Calculations on an In atom (bonded to 5 O; 3.85 Å from the defect) at an O vacancy holding one H (charge +1; as H on metal; the missing O was bonded to 2 Ga and 1 Zn; nearest metals Ga at 1.8 Å, Ga at 2.1 Å, Zn at 2.7 Å, In at 3.6 Å and In at 3.9 Å) in InGaZnO₄ (amorphous, low density, 5.24 g/cm³) with r²SCAN (remark: such values missed their lab check, which had only other elements; a learned potential made the glass) yield a quadrupole coupling C_Q of ¹¹⁵In of -212 MHz and a field-gradient asymmetry η of 0.48.